HSE06 (partly with r2SCAN force constants) + T-matrix and Boltzmann transport predicts that Ta on In's site in ZnInGaO4 (R3m) (ordered model, charge +2, no free-carrier scattering, 1e20 defects/cm³, averaged over directions) (remark: the same calculation in r2SCAN missed its lab check on dopants that give free carriers; the defect's scattering is probably a little low; the real, disordered material conducts heat much less well; probably a little high, from the phonon mesh) has an added thermal resistivity at 300 K of 11 m K/kW.